DFT results

SiO2 on Si(001) (model 2), Si dangling bond (backed by three Si, a centre of the Pb family) near the interface, 1.2 Å into the Si from interface 2, total charge 0, reaction: Si-H + NH3 → Si-NH2 + H2; HISS (remark: one path at one site in one model; the bonds that change differ from those named; not checked against measurements); energy of the initial state relative to the neutral passivated site alone and NH3 in the gas: 0.17 eV; energy of the transition state relative to the neutral passivated site alone and NH3 in the gas: 2.38 eV